With DD-r2SCAN + one-dimensional multiphonon theory with HSE06 coupling, we obtain for the As–H complex (As_{Si}–H_{i}) in 4H-SiC (at a hexagonal (h) Si lattice site, total spin moment 0 μB in the +2 charge state and 1 μB in the +1 charge state, a metastable rather than ground state in the +1 charge state) (remark: one charge is never the lowest (negative U); the pair isn't bound at some charges; one vibration describes it poorly; such values missed their lab check badly, and real capture can be far faster) a hole trapping cross-section at 300 K, direct multiphonon mechanism, trap charge +1 before capture of 2.7e-18 cm².
With r2SCAN + one-dimensional multiphonon theory with HSE06 coupling, we obtain for C on O's site in wurtzite ZnO [P63mc] (net spin 0 μB at charge +6 and 1 μB at charge +5, in a metastable form at charge +6) (remark: one charge is never the lowest (negative U); an unsure charge correction; one vibration describes it poorly; one charge would lose its carrier to a band; from an extrapolated curve; other routes probably dominate; near or past the s-wave limit, so it only shows fast capture; such values missed their lab check badly, and real capture can be far faster) a direct nonradiative multiphonon electron capture cross section at T = 300 K, initial charge state +6 of 9.9e-12 cm².
Calculations on a Pd substitutional on Al in AlN (net magnetization 3 μB (q = 0), 2 μB (q = -1)) with HSE06 + one-dimensional multiphonon theory (remark: other routes probably dominate; such values missed their lab check badly, and real capture can be far faster) yield a hole trapping cross-section at 300 K, direct multiphonon mechanism, trap charge -1 before capture of 2.2e-24 cm², a hole trapping cross-section at 150 K, direct multiphonon mechanism, trap charge -1 before capture of 1.9e-24 cm², a hole trapping cross-section at 450 K, direct multiphonon mechanism, trap charge -1 before capture of 5.9e-24 cm², a hole trapping coefficient at 300 K via direct multiphonon emission, trap charge state -1 prior to capture of 2e-17 cm³/s and a local Arrhenius activation energy of the cross-section for capturing a hole at charge -1, near 300 K of 0.04 eV.
With HSE06 + one-dimensional multiphonon theory, we obtain for a native O interstitial in ZrHfO4 [No. 7] (net magnetization 0 μB (q = 0), 1 μB (q = -1)) (remark: a lower electronic state was found; one charge is never the lowest (negative U); from an extrapolated curve; such values missed their lab check badly, and real capture can be far faster) a direct nonradiative multiphonon electron capture cross section at T = 300 K, initial charge state 0 of 1.1e-17 cm², a direct nonradiative multiphonon electron capture cross section at T = 150 K, initial charge state 0 of 7.3e-18 cm², a direct nonradiative multiphonon electron capture cross section at T = 450 K, initial charge state 0 of 1.8e-17 cm², a Cn (300 K, direct multiphonon capture, defect charge q = 0 before capture) of 9.9e-11 cm³/s and a thermal activation energy of σn near 300 K, electron capture at q = 0 of 0.03 eV.